With r²SCAN, we obtain for monoclinic Pd4BiAs (P21/m) a mean Bader atomic volume of palladium of 17.0 Å3, a mean Bader atomic volume of bismuth of 21.9 Å3 and a mean Bader atomic volume of arsenic of 14.4 Å3.

With r2SCAN+U, we obtain for tetragonal dysprosium chromate(V) (DyCrO4) (I4122) an effective hole mass parallel to the ab plane of 9.9 m0 and a hole effective mass along the c axis of 3.0 m0.